{"compound": "amorphous In-Ga-Zn oxide (In:Ga:Zn = 5:1:3)", "system": "8 Ga atoms, defect-free, quenched sample 6", "method": "DFT-r2SCAN", "remark": "not checked against measurements; a learned potential made the glass", "average initial-state chemical shift in Ga 1s binding energy for the 4 sites that are 4-fold coordinated by oxygen, referenced to the mean over all gallium sites [eV]": 0.10, "average initial-state chemical shift in Ga 1s binding energy for the 3 sites that are 5-fold coordinated by oxygen, referenced to the mean over all gallium sites [eV]": -0.07}